Calculated properties

crystal, space group, functional, result
AuSc₄SbO, No. 63, r²SCAN, plasma energy 1.61 eV; root mean square (RMS) electron velocity on the Fermi surface 2.38 ×10⁵ m/s; electrical resistivity times electron MFP 47.1 ×10⁻¹⁶ Ω m²; lowest Drude plasma frequency 1.09 eV; maximum plasma energy ħω_p 1.88 eV; electrical resistivity times electron mean free path (ρ·λ) for transport along the best axis 35.8 ×10⁻¹⁶ Ω m²
Ba3Sn2VO9, C2/m, r2SCAN+U, vanadium 3d occupation number per atom 2.9; barycentre of the filled part of the V 3d band referenced to the valence band edge E_v -3.34 eV; oxygen 2p occupation number per atom 5.2; barycentre of the filled part of the O 2p band referenced to the valence band edge E_v -2.92 eV
Ir₄MgGe₆, No. 121, r²SCAN, iridium 5d occupation number per atom 8.1; centroid of the occupied Ir 5d PDOS (E_F = 0) -3.82 eV; germanium 4s occupation number per atom 1.5; centroid of the occupied Ge 4s PDOS (E_F = 0) -9.43 eV; germanium 4p occupation number per atom 2.7; centroid of the occupied Ge 4p PDOS (E_F = 0) -4.29 eV
La4AuGaN, Cmcm, r²SCAN, electric field gradient (EFG) V_zz at gallium nuclei 3.55 ×10²¹ V/m²; asymmetry parameter of the electric field gradient at Ga 0.15; magnitude of C_Q(Ga) 14.7 MHz; frequency of the uppermost Ga NQR line 7.37 MHz; electric field gradient (EFG) V_zz at nitrogen nuclei 2.25 ×10²¹ V/m²; asymmetry parameter of the electric field gradient at N 0.05
Bi₄AuPd₁₅, No. 123, r²SCAN, volume 17 Å3/atom
C₁₂H₃₄Gd₂N₂O₂₆P₄, No. 2, r2SCAN+rVV10, avg. Bader vol. (N) 8.6 Å3; avg. Bader vol. (H) 3.6 Å3; avg. Bader vol. (Gd) 13.9 Å3; avg. Bader vol. (C) 7.5 Å3; avg. Bader vol. (P) 3.4 Å3; avg. Bader vol. (O) 17.3 Å3
Ag₈Si, No. 139, r²SCAN, avg. Im ε_inter for λ from 800 to 2500 nm 53
Au₅La₄Ge₂, No. 10, r²SCAN, germanium 4s occupation number per atom 1.4; centroid of the occupied Ge 4s PDOS (E_F = 0) -8.53 eV; germanium 4p occupation number per atom 2.9; centroid of the occupied Ge 4p PDOS (E_F = 0) -2.65 eV
Cs₂OSeCl₄, No. 63, r2SCAN+rVV10 shifted to the HSE06 gap, refractive index n (λ → ∞) 1.87; high-frequency dielectric constant 3.51; refractive index n (λ = 589 nm) 1.95; static electronic birefringence 0.264; Δn at 589 nm 0.330; Abbe's number 15
Na2CoGa2O6, C2/m, r2SCAN+U, theoretical E_g (direct) 1.99 eV
Zn5Al3, Cmmm, r²SCAN, interband ε_2 at 3 eV 10; interband ε_2 at 5 eV 1.4
Cr₂PrRbO₈, No. 164, r²SCAN, m_n* parallel to the (001) plane 1.6 m₀; effective electron mass in the c direction 8.1 m₀
CdAcSi, No. 74, r²SCAN, reflectivity (450 nm) 44 %; reflectivity (550 nm) 53 %; reflectivity (633 nm) 51 %; reflectivity (650 nm) 51 %
ULa₂K₃Se₆, No. 12, r2SCAN+rVV10, energy above hull (E_hull) 1 meV atom⁻¹; E_coh 4.73 eV/atom; ρ 4.88 g cm⁻³; ΔE_f with SOC -1.930 eV/atom
PaIBr₂, No. 44, HSE06, theoretical E_g (direct) 1.45 eV
Ga₄MnTi, No. 123, r²SCAN, gallium 4p occupation number per atom 2.1; centroid of the occupied Ga 4p PDOS (E_F = 0) -3.48 eV
C₁₆H₁₇ClO₆, No. 5, r2SCAN+rVV10, average net Bader charge per C atom 0.31 e; average net Bader charge per H atom 0.14 e; average net Bader charge per O atom -1.19 e; average net Bader charge per Cl atom -0.30 e
VLi₄Br₆F, No. 8, r2SCAN+U+rVV10, electron effective mass along the a axis 12 m₀; effective electron mass in the b direction 32 m₀
TaLaCa₂O₆, No. 148, r²SCAN, theoretical minimum direct band gap with spin-orbit coupling 4.51 eV
Cd₂CuF₈, No. 12, r²SCAN, "m*_h,∥c 1.4 m₀; effective mass of holes normal to the (100) plane 8.9 m₀"
ZrPa₂Na₃Te₆, No. 12, r2SCAN+rVV10, magnetization M 0.0 μB/atom
Ba2PdAg3Bi4, P-4m2, r2SCAN+rVV10, avg. Bader vol. (Ba) 28.8 Å3; avg. Bader vol. (Pd) 24.1 Å3; avg. Bader vol. (Ag) 23.8 Å3; avg. Bader vol. (Bi) 32.1 Å3
silver tantalate (AgTaO₃), No. 127, r²SCAN, hydrostatic pressure coefficient of the energy gap -24.1 meV/GPa; theoretical bandgap volume deformation potential α_V 4.54 eV; theoretical volume deformation potential of the minimum direct band gap 4.54 eV; bulk modulus 189 GPa
skutterudite Ru₄LaP₁₂, -, r²SCAN, asymmetry parameter of the electric field gradient at P 0.58
InCsIBr, No. 6, r2SCAN+rVV10, closest In–I contact distance 3.04 Å; closest In–Br contact distance 3.15 Å; closest Cs–I contact distance 3.70 Å
Au₄CuMg₂Ca, No. 166, r²SCAN, orbital-resolved DOS at E_F for Ca 3d (eV⁻¹ per Ca atom) 0.35; orbital-resolved DOS at E_F for Cu 3d (eV⁻¹ per Cu atom) 0.082; orbital-resolved DOS at E_F for Au 5d (eV⁻¹ per Au atom) 0.041
SnCoCdO₄, No. 74, r2SCAN+U, energy above hull (E_hull) 0.0 meV atom⁻¹; ρ 6.56 g cm⁻³; ΔE_f with SOC -1.601 eV/atom
Ti3C2 MXene, P63/mmc, r²SCAN, CIE L* 74; CIELAB a* 5; yellowness (b*) 4; CIELAB chroma C* 6
ordered Zr₁.₅Ti₀.₅Sb, No. 71, r²SCAN, magnetization M 0.0 μB/atom
SnRh₃Mg₃, No. 166, r²SCAN, interband ε_2 at 0.5 eV 20; interband ε_2 at 0.75 eV 17; interband ε_2 at 1 eV 30; interband ε_2 at 1.25 eV 39; interband ε_2 at 1.5 eV 28; interband ε_2 at 2 eV 25
C14H12MnN2O4S, P-1, r2SCAN+rVV10, "hydrostatic pressure coefficient of the energy gap -31.4 meV/GPa; theoretical bandgap volume deformation potential α_V 0.52 eV; theoretical volume deformation potential of the minimum direct band gap 0.51 eV; normalized volume derivative of the magnetic moment, (V/M)(dM/dV) 0.02; bulk modulus 16.6 GPa"
In₃La₅Sr, No. 189, r²SCAN, avg. Bader vol. (Sr) 22.8 Å3; avg. Bader vol. (La) 29.3 Å3; avg. Bader vol. (In) 44.6 Å3